Computed values

Task: estimate the DFT (LDA) result for the (221) surface of Ti2MoIr (Fm-3m).
Answer: surface formation energy 3.16 J/m2

Task: estimate the r2SCAN+rVV10 result for a (100)-oriented Sr3Sb4 surface (Fdd2) (remark: perhaps lowered by a distortion).
Answer: surface formation energy 0.57 J/m2

Q: What does r2SCAN+rVV10 give for a (110)-oriented ordered CuAlTe0.5Se1.5 surface (C2)?
A: The surface formation energy is 0.60 J/m2.

Task: estimate the DFT-r2SCAN result for a (001)-oriented Ag2GeO3 surface (P2_12_12_1).
Answer: surface formation energy 0.75 J/m2

Task: estimate the DFT-r2SCAN result for a (211)-oriented Hf2Ni2Pd surface (P4/mbm) (spin-restricted).
Answer: surface formation energy 2.00 J/m2

Task: estimate the DFT-r2SCAN result for a (10-13)-oriented SrPb3O4 surface (P-62c) (remark: perhaps lowered by a distortion).
Answer: surface formation energy 0.42 J/m2

Q: What does DFT-r2SCAN give for a (201)-oriented ZrFeSi surface (Pnma)?
A: The surface formation energy is 2.52 J/m2.

Q: What does r2SCAN+rVV10 give for a (116)-oriented InSn2Sb surface (I-42d)?
A: The surface formation energy is 0.58 J/m2.

Task: estimate the DFT-r2SCAN result for the (101) surface of Nb36MnSi23 (Pmm2).
Answer: surface formation energy 2.42 J/m2

Task: estimate the DFT-r2SCAN result for a (112)-oriented LaFe2AsN surface (Cmcm).
Answer: surface formation energy 0.95 J/m2

Task: estimate the DFT-r2SCAN result for a (010)-oriented BaSc2(SeO3)4 surface (P-1) (remark: may be polar).
Answer: surface formation energy 0.53 J/m2

Task: estimate the DFT-r2SCAN result for the (001) surface of Sr2Sb2O7 (Imma).
Answer: surface formation energy 1.56 J/m2